Computed values

AlGaN2 (#31), -1.5% isotropic strain within the (001) plane; PET-OMat-S (machine-learned potential); strain energy E_s 6.957 meV per atom; mean in-plane stress σ_∥ (positive = tensile) -6.811 GPa
Al2LiNaTe4 (#82); HSE06; calculated band gap 3.29 eV
CdCa4 (#87); r2SCAN; heat of formation -0.14 eV per atom
B4Se4ClF3 (#38); r2SCAN+D3(BJ) (remark: doubtful); electron effective mass m* 0.72 m₀
Au2ZnSiO4 (I-4); r2SCAN; crystal density 8.707 g/cm^3; nearest-neighbor distance averaged over all atoms 1.869 Å; a 5.000 Å; c lattice constant 8.412 Å; mean distance d_avg of the 4 nearest atoms from the Au site 2.416 Å
CuRhTi (#15), +3% isotropic strain within the (010) plane; AM05; average DOS within approximately ±0.2 eV of the Fermi level 0.545 states/eV per atom
TiSi3C4 (#160); HSE06; calculated smallest direct gap 2.339 eV
Hg2Mg2Se3Te (#160); r2SCAN; calculated smallest direct gap 0.389 eV
SnInCu10 (#12), -0.8% isotropic strain within the (010) plane; HSE12s; average DOS within approximately ±0.4 eV of the Fermi level 0.209 states/eV per atom
Ga4PAs3 (#25); r2SCAN (remark: without LO-TO splitting); highest Γ-point phonon frequency 354 cm⁻¹
Fe2CrCSn (#123), -1.5% [001] uniaxial strain; PET-OMat-S (machine-learned potential); average volume per atom 11.7 Å³/atom
TlLiNa2I4 (#65), +1% isotropic strain within the (010) plane; r2SCAN; largest Tl–ligand distance in the first coordination shell 3.481 Å; lattice strain Δd/d_0 of the (010) planes -0.579 %
PtMoNb2 (#225); PBEsol; heat of formation -0.22 eV per atom
WSn3SSe7 (#6); rVV10; heat of formation -0.24 eV per atom
LuYLi6As4 (#12), +1% isotropic strain within the (100) plane; vdW-DF-cx (remark: doubtful: the gap is so narrow that the bands may be crossed or inverted); calculated smallest direct gap 0.106 eV
PbSn4S2Se3 (#44); LDA (remark: doubtful: it includes the strain energy of another functional's geometry); heat of formation -0.48 eV per atom
PdTeSe (#31); r2SCAN; heat of formation -0.29 eV per atom
Cu3Pt (#65); LDA; average volume per atom 12.1 Å³/atom
Cu6AuSi (#187); HSE06; calculated band gap 0.00 eV
ZnMg4O5 (#166), -0.8% isotropic strain within the (0001) plane; PBEsol; average volume per atom 9.3 Å³/atom
AgSr2LiO4 (#123); HSE03+SOC; average volume per atom 13.8 Å³/atom
ZnV3 (#223); PBEsol; average volume per atom 13.0 Å³/atom
baddeleyite-type HfO2; LDA (remark: doubtful: it includes the strain energy of another functional's geometry); relative energy E_rel (reference: Pca21 structure) -16.25 meV per atom
Sn2Ni2ScLa (#164); MACE-MPA-0 (machine-learned potential); modulus of rigidity (Hill average) 42.11 GPa; Hill-averaged Young's modulus 108.2 GPa; C11 169.2 GPa; C12 70.05 GPa; C13 48.96 GPa; C33 108.0 GPa